Computed values

a hydrogen-like model (on r²SCAN's band mass) predicts that lithium at an interstitial site in ZnIn4P4S (R3m, #160) (remark: a hydrogen-like estimate) has a defect's donor level, below the conduction-band bottom of 0.01 eV and a defect's deepest level, from the nearer band edge of 0.01 eV.
GGA-PBEsol predicts that Ca4Ag3Zn (Pmm2, #25) (compare: elements) has a volume in PBEsol of 25.68 Å³ per atom and a formation energy in PBEsol of -0.289 eV per atom.